{"formula": "Ac5O12Ta2", "sg": "C2/m", "xc": "DFT-r2SCAN", "shortest Ta–O bond length [angstrom]": 1.96, "shortest Ac–O bond length [angstrom]": 2.52}
{"formula": "AgBr6KNp", "sg": "P-31c", "xc": "r2SCAN+rVV10", "shortest Np–Br bond length [angstrom]": 2.77, "shortest Ag–Br bond length [angstrom]": 2.86, "shortest K–Br bond length [angstrom]": 3.20}
{"formula": "Hf2Cu2Zn15", "sg": "R-3m", "xc": "DFT-r2SCAN", "smallest zinc–zinc separation d_min [angstrom]": 2.45, "smallest copper–copper separation d_min [angstrom]": 2.61, "shortest Hf–Cu bond length [angstrom]": 2.93}
{"formula": "Br6KMgPu", "sg": "P-31c", "xc": "r2SCAN+rVV10", "shortest Mg–Br bond length [angstrom]": 2.68, "shortest Pu–Br bond length [angstrom]": 2.88, "shortest K–Br bond length [angstrom]": 3.22}
{"formula": "AmEuO6VZr", "sg": "Cm", "xc": "r2SCAN+U", "shortest V–O bond length [angstrom]": 2.01, "shortest Zr–O bond length [angstrom]": 2.08, "shortest Am–O bond length [angstrom]": 2.41, "shortest Eu–O bond length [angstrom]": 2.41}
{"formula": "Sc3RuIn3Sn2", "sg": "P-62m", "xc": "DFT-r2SCAN", "shortest Ru–In bond length [angstrom]": 2.75, "shortest Sc–Ru bond length [angstrom]": 2.81, "shortest In–Sn bond length [angstrom]": 2.87}
{"formula": "AlGaNiRu", "sg": "F-43m", "xc": "DFT-r2SCAN", "shortest Ni–Al bond length [angstrom]": 2.54, "shortest Ni–Ga bond length [angstrom]": 2.54, "shortest Ru–Ga bond length [angstrom]": 2.54}
{"formula": "Al2CaPt7Sr2", "sg": "R-3m", "xc": "DFT-r2SCAN", "shortest Pt–Al bond length [angstrom]": 2.49, "smallest platinum–platinum separation d_min [angstrom]": 2.78, "shortest Ca–Al bond length [angstrom]": 3.23, "shortest Sr–Pt bond length [angstrom]": 3.23}
{"formula": "CoCu6F12", "sg": "P-1", "xc": "r2SCAN+U", "shortest Cu–F bond length [angstrom]": 1.91, "shortest Co–F bond length [angstrom]": 2.00}
{"formula": "Rb2TaCl4F2", "sg": "C2/m", "xc": "r2SCAN+rVV10", "shortest Ta–F bond length [angstrom]": 1.91, "shortest Ta–Cl bond length [angstrom]": 2.44, "shortest Rb–F bond length [angstrom]": 3.06}
{"formula": "IrPt2Y3Zn3", "sg": "P-62m", "xc": "DFT-r2SCAN", "shortest Ir–Zn bond length [angstrom]": 2.62, "shortest Pt–Zn bond length [angstrom]": 2.78, "shortest Y–Ir bond length [angstrom]": 2.88}
{"formula": "Ir4Sc3Zr", "sg": "R-3m", "xc": "DFT-r2SCAN", "shortest Sc–Ir bond length [angstrom]": 2.78, "shortest Zr–Ir bond length [angstrom]": 2.79}